Calculated properties

triclinic GeAs2O7 (P-1), p-type carriers
functional: HSE06 with spin–orbit coupling
remark: The holes are so heavy that they may hop rather than move in bands, which the calculation assumes
Seebeck coefficient at 600 K (doping 1e+18 per cm³): 780 μV/K
Seebeck coefficient at 600 K (doping 1e+19 per cm³): 581 μV/K
Seebeck coefficient at 600 K (doping 1e+20 per cm³): 383 μV/K
Seebeck coefficient at 600 K (doping 1e+21 per cm³): 189 μV/K

orthorhombic Y2BaSe4 (Pnma), for T = 600 K
functional: r2SCAN+rVV10
cubic forces at classical thermal displacements percent of harmonic: 26
four phonon percent of heat carrying phonons scattering: 12
tunnelling percent of conductivity: 20

rhombohedral bismuth nickelate (BiNiO3) (R3)
functional: r2SCAN+U and HSE06
elastic constant (C15): -5.4 GPa

NaSn(C2O4)F·H2O (P-1), electrons
functional: r2SCAN with spin–orbit coupling
remark: The electrons are so heavy that they may hop rather than move in bands, which the calculation assumes
Seebeck coefficient at 300 K (doping 1e+18 per cm³): -708 μV/K
Seebeck coefficient at 300 K (doping 1e+19 per cm³): -510 μV/K
Seebeck coefficient at 300 K (doping 1e+20 per cm³): -314 μV/K
Seebeck coefficient at 300 K (doping 1e+21 per cm³): -129 μV/K